First-principles data

Calculations on Zn2Cd2STe3 (Cmm2, no. 35) with Stillinger-Weber (force field) yield an isotropic shear modulus μ (Hill approximation) of 24.36 GPa, a Hill-averaged Young's modulus of 63.97 GPa, a max. Γ phonon freq. (computed cell) of 399.0 1/cm, a mixing enthalpy with respect to P-43m Cd4STe3 and P-43m Zn4STe3 of 11.48 meV atom⁻¹, a Poisson's ratio (Hill) of 0.313 and a polycrystalline longitudinal sound velocity of 4.005 km s⁻¹. Calculations on Sb2SSe2 (C2/m, no. 12) with r2SCAN+D3(BJ) yield an isotropic shear modulus μ (Hill approximation) of 22.33 GPa, a Hill-averaged Young's modulus of 55.39 GPa and a Poisson's ratio (Hill) of 0.240.